First-principles data

Formula  Space group  Case  Method  Remark  Result
(110) tetragonal ordered Mg0.5Zn0.5S surface  I-42d, #122  7.8 Å thick  r²SCAN  -  ⟨d_NN⟩ 2.308 Å; vertical distance between the film's topmost and bottommost nuclei 6.195 Å; shortest interatomic distance 2.242 Å
Rb2O  R-3m  (11-20) surface, 4.2 Å film  HSE06  doubtful: the cells may differ in a second way, such as a distortion that only some of them made, so their differences needn't come from the stated change  computed E_gap 1.1 eV
cubic manganese aluminum  Pm-3m, #221  substitutional tungsten on the aluminum site (WAl), 12.5% W doping  PBEsol  -  mean density of states in a window of roughly ±0.4 eV centred on E_F 0.929 states/eV per atom; spin polarization near the Fermi level -76.61 %; total magnetic moment per cell 12.03 μ_B; largest local magnetic moment (spin contribution) 1.562 μ_B
tetragonal Ta-Pt-Zn compound TaPtZn2  P4mm, #99  -  PET-OMat-S (machine-learned potential)  without LO-TO splitting  ω_max(Γ) 196 cm-1
rhombohedral FeRh4Si2 (iron rhodium silicide)  R-3m, #166  -  vdW-DF-C09  -  mean density of states in a window of roughly ±0.2 eV centred on E_F 0.367 states/eV per atom; spin polarization near the Fermi level -3.60 %; largest local magnetic moment (spin contribution) 3.067 μ_B
monoclinic Nb4Pt5Ge5 (niobium platinum germanide)  C2, #5  neutral platinum vacancy (VPt) (8-fold site), supercell of 28 atoms  r²SCAN  -  computed widest gap in the density of states around E_F 0.724 eV; computed occupied-unoccupied gap 0.724 eV
monoclinic Pt-Ni compound Pt5Ni7  C2/m, #12  -  PBEsol  -  compression modulus 247 GPa
(110) L10 VPt surface  -  17.0 Å thick  MEAM (force field)  -  surface energy 2.8 J m⁻²